First-principles data

Mg3RhCu2In3, (10-10) film, about 13 Å thick (on the ordered crystal's own axes), with Hg for the outermost In by HSE06 hybrid DFT → theoretical band gap 0.00 eV
K3TiTa2O9 (P-3m1), neutral titanium-on-tantalum antisite (Ti_Ta), supercell of 30 atoms by r2SCAN meta-GGA → density of states within about 0.4 eV of the Fermi level 0.442 states/eV per atom
MoVC2, slab cut parallel to the (10-10) plane, ~10 Å thick, outermost C replaced by Si by HISS → work function 5.05 eV
K2Cd2F2BrCl3 (Pm) by HSE06 hybrid DFT → theoretical band gap 4.82 eV
Fe5Pt2PdNi2 (Pmmm) by PET-OMat-S (machine-learned potential) (remark: without LO-TO splitting) → highest zone-center phonon frequency 262 cm⁻¹
Cd2Zn4S2Te3Se (C2) by DFT-LDA (remark: doubtful: it includes the strain energy of another functional's geometry) → energy of mixing from CdZn2STe2 and CdZn2SSe2 in the C222 structure 7.891 meV/atom
BeCdZn2S4 (R3m), phosphorus substitutional on sulfur (P_S) (next to 1 Be and 3 Zn), on 1 of 16 sublattice sites by r2SCAN meta-GGA (remark: doubtful: the moment doesn't fit the electron count, so bands are partly filled on this k-mesh) → net spin moment of the cell 0.778 μB, largest spin moment on one atom 0.185 μB
HfTi3C2N2 (P4mm), (110) surface, 6.5 Å film by HSE06 hybrid DFT → density of states within about 0.2 eV of the Fermi level 0.225 states/eV per atom
ordered Ti2Ge0.5Si0.5(101) slab (P4/mcc), 9.6 Å thick by r2SCAN+SOC → work function 3.63 eV
Ni4Zn3Ga (Pmma) by HSE06 hybrid DFT → density of states within about 0.4 eV of the Fermi level 0.268 states/eV per atom
TaCo8 (I4/mmm), (110) surface, 10.6 Å film by HSE06 hybrid DFT → theoretical band gap 0.00 eV
PtPbAsO6 (P312), neutral oxygen interstitial (O_i), supercell of 27 atoms by r2SCAN meta-GGA → density of states within about 0.4 eV of the Fermi level 0.202 states/eV per atom
Pb2FeBiO6 (C2/m) by DFT (PBEsol) (remark: not the ground state) → formation energy -1.14 eV per atom
Rb2ReI6 (Fm-3m), (111) surface, 6.5 Å film by r2SCAN meta-GGA (remark: not the ground state) → ionization potential 5.82 eV
ringwoodite (Mg2SiO4), scandium substitutional on magnesium (Sc_Mg), on 1 of 8 sublattice sites by DFT (PBEsol) → net spin moment of the cell 0.958 μB, largest spin moment on one atom 0.398 μB
Ba5Al6 (P-6m2), rubidium substitutional on barium (Rb_Ba) (5-fold site), on 1 of 15 sublattice sites by rev-vdW-DF2 → density of states within about 0.4 eV of the Fermi level 0.628 states/eV per atom